Calculated properties

r2SCAN run on V8MoCr2 intermetallic (No. 12), (1 1 2) surface plane finished: work function Φ = 4.7 eV
r2SCAN run on tau-MnAl (P4/mmm), (101) surface finished: work function Φ = 4.7 eV
PBEsol run on titanium nickel germanide Ti4Ni4Ge7 (No. 139), (4 1 1) surface plane, spin-paired calculation finished: work function Φ = 4.6 eV
r2SCAN run on Mg5In3 intermetallic (No. 69), (0 1 2) surface plane finished: work function Φ = 3.7 eV
r2SCAN run on Zr2Co2In intermetallic (No. 127), (2 0 1) surface plane finished: work function Φ = 4.0 eV
r2SCAN run on KCu4S3 (P4/mmm), (101) surface finished: work function Φ = 3.9 eV
r2SCAN run on ZrCoSi (Pnma), (201) surface finished: work function Φ = 3.9 eV
r2SCAN run on yttrium thorium silicide YTh2Si2 (No. 127), (2 1 0) surface plane finished: work function Φ = 3.6 eV
r2SCAN run on monoclinic Cr5Te8 (C2/m), (31-2) surface finished: work function Φ = 5.0 eV
r2SCAN run on MoPd8 intermetallic (No. 139), (1 1 0) surface plane finished: work function Φ = 4.8 eV
PBEsol run on lanthanum vanadium germanide LaVGe3 (No. 194), (21-30) surface plane finished: work function Φ = 4.2 eV
r2SCAN run on C40 TaSi2, (0001) surface plane finished: work function Φ = 4.2 eV; vs measured: TaSi2 (P6222): work function 4.71 eV (298 K)